Computed values

- YbCl2 (space group Pbca): r2SCAN nearest-neighbour Yb–Cl distance 2.74 Å